{"formula": "rock-salt ZrC", "sg": "Fm-3m", "xc": "LDA", "density of states within about 0.2 eV of the Fermi energy [states/eV per atom]": 0.152, "⟨v_F⟩ [10⁵ m/s]": 5.624, "ħω_p (directional average) [eV]": 3.217, "orientation-averaged ρλ product [10⁻¹⁶ Ω m²]": 30.60}
{"formula": "WC-type TaC", "xc": "r2SCAN", "density of states within about 0.2 eV of the Fermi energy [states/eV per atom]": 0.788, "⟨v_F⟩ [10⁵ m/s]": 3.804}